Calculated properties

[r2SCAN] Ti4Mo2Si5 [Ibam]: single-crystal elastic constant C11 = 367 GPa, single-crystal elastic constant C12 = 128 GPa, single-crystal elastic constant C13 = 83.4 GPa, single-crystal elastic constant C22 = 369 GPa, single-crystal elastic constant C23 = 92.3 GPa, single-crystal elastic constant C33 = 314 GPa
[r2SCAN+U] monoclinic Fe2Nb2O7 [C2/m]: electron mass 15° off the [10−1] direction = 2.1 mₑ, electron mass 2° off the [101] direction = 2.2 mₑ, effective electron mass in the b direction = 2.6 mₑ
[r2SCAN shifted to the HSE06 gap] orthorhombic Li4SiSe4 [Cmcm]: photon energy hν at the 1 per micron onset of direct absorption = 3.54 eV, calculated blueshift of the absorption onset from the bandgap = 0.59 eV, photon energy hν at the 10 per micron onset of direct absorption = 4.15 eV, optical absorption coefficient for vertical transitions at a wavelength of 589 nm = 0.00 per μm, theoretical maximum power conversion efficiency of a 0.5 μm thick solar cell from direct absorption = 1.1 %
[r2SCAN] orthorhombic Ta3Al5 [Cmmm]: DOS at the Fermi level = 0.40 per eV per atom
[r2SCAN] hexagonal TiRhGa [P6_3/mmc]: electric field gradient (EFG) Vzz at gallium nuclei = 5.80 ×10²¹ V/m², quadrupole asymmetry parameter for gallium = 0.01, Ga NQCC (absolute value) = 24.0 MHz, highest ν_NQR(Ga) = 12.0 MHz
[r2SCAN] tetragonal Mn2Fe2Co2GaAl [P-4m2]: real part of the dielectric function at 633 nm = 2.7, optical dielectric constant (imaginary part, 633 nm) = 25
[r2SCAN+rVV10] orthorhombic HgC4N2H4Br2 [Imma]: energy above the ground-state hull = 300 meV/atom, cohesive energy Ec = 4.17 eV per atom, crystal density = 4.01 g/cm^3, formation energy E_f calculated with spin–orbit coupling (SOC) = -0.054 eV per atom
[HSE06] hexagonal CaMnOS [P6_3mc]: calculated band-gap energy = 3.72 eV
[r2SCAN] C15H12MoN2O6 [P-1]: r2SCAN band gap before spin-orbit correction = 1.29 eV
[r2SCAN] HfTi3In2C2 [P3m1]: reflectivity (450 nm) = 47 %, reflectivity (550 nm) = 52 %, reflectivity (633 nm) = 52 %, reflectivity (650 nm) = 51 %
[r2SCAN] orthorhombic SrCaCuSi3 [Fmmm]: electric field gradient (EFG) Vzz at strontium nuclei = -1.08 ×10²¹ V/m², quadrupole asymmetry parameter for strontium = 0.18, Sr NQCC (absolute value) = 7.95 MHz, highest ν_NQR(Sr) = 1.32 MHz, electric field gradient (EFG) Vzz at calcium nuclei = 0.24 ×10²¹ V/m², quadrupole asymmetry parameter for calcium = 0.17
[r2SCAN] NdAgAs2 [Pnma]: PDOS(EF) of neodymium 5d orbitals per eV per atom of Nd = 0.094, PDOS(EF) of silver 4d orbitals per eV per atom of Ag = 0.034, PDOS(EF) of arsenic 4s orbitals per eV per atom of As = 0.012, PDOS(EF) of arsenic 4p orbitals per eV per atom of As = 0.15